First-principles data

r2SCAN gives Pd15P2 (space group #148) a D_calc of 10.82 g/cc, a decomposition energy ΔE_d (compound minus competing phases) of 2 meV per atom, a cohesive energy of the solid of 4.28 eV/atom and a N(E_F) of 0.35 per eV per atom.

r2SCAN gives TaCo3Ga2 (space group #164) a D_calc of 11.01 g/cc, a decomposition energy ΔE_d (compound minus competing phases) of 34 meV per atom, a cohesive energy of the solid of 4.88 eV/atom and a N(E_F) of 0.22 per eV per atom.

r2SCAN+rVV10 predicts that K4UTeO8 (space group #65) (spin-restricted) has a D_calc of 4.80 g/cc and a cohesive energy of the solid of 4.78 eV/atom.

r2SCAN predicts that CaRe2O8 (space group #164) has a D_calc of 4.37 g/cc, a decomposition energy ΔE_d (compound minus competing phases) of -150 meV per atom and a cohesive energy of the solid of 5.79 eV/atom. As measured, CaRe2O8 (phase not stated) has a density of 4.94 g/cm³.

r2SCAN+rVV10 gives RbNi2In9 (space group #191) a D_calc of 7.21 g/cc, a decomposition energy ΔE_d (compound minus competing phases) of 6 meV per atom, a cohesive energy of the solid of 3.07 eV/atom and a N(E_F) of 0.28 per eV per atom.

r2SCAN gives Sc2TeSe (space group #166) a D_calc of 5.39 g/cc, a decomposition energy ΔE_d (compound minus competing phases) of 58 meV per atom, a cohesive energy of the solid of 4.77 eV/atom and a N(E_F) of 0.56 per eV per atom.

r2SCAN predicts that Y2HfCu4Ge4 (space group #71) has a D_calc of 8.13 g/cc, a decomposition energy ΔE_d (compound minus competing phases) of 34 meV per atom, a cohesive energy of the solid of 4.74 eV/atom and a N(E_F) of 0.25 per eV per atom.

r2SCAN predicts that Hf3Co8Cu (space group #63) has a D_calc of 11.26 g/cc, a decomposition energy ΔE_d (compound minus competing phases) of 14 meV per atom, a cohesive energy of the solid of 5.29 eV/atom and a N(E_F) of 0.70 per eV per atom.

r2SCAN gives TaMnAl (space group #74) a D_calc of 9.72 g/cc, a decomposition energy ΔE_d (compound minus competing phases) of -23 meV per atom, a cohesive energy of the solid of 5.24 eV/atom and a N(E_F) of 0.25 per eV per atom.

r2SCAN gives DyPd5Ga (space group #123) a D_calc of 10.83 g/cc, a decomposition energy ΔE_d (compound minus competing phases) of 52 meV per atom and a N(E_F) of 0.29 per eV per atom.

r2SCAN predicts that V8C6Se (space group #71) (spin-restricted) has a D_calc of 5.90 g/cc, a cohesive energy of the solid of 6.09 eV/atom and a N(E_F) of 0.478 per eV per atom.

r2SCAN+rVV10 gives Na2UGeO6 (space group #84) a D_calc of 5.46 g/cc, a decomposition energy ΔE_d (compound minus competing phases) of -8 meV per atom and a cohesive energy of the solid of 5.50 eV/atom.